DFT results

| crystal | symmetry | system | method | remark | formation energy with Fermi level at valence band top (charge -4) [eV] |
|---|---|---|---|---|---|
| La2MgNiO6 | R-3 | Ni vacancy, in the growth that favours it most | r2SCAN with HSE06 band edges | further charges may be stable | 12.38 |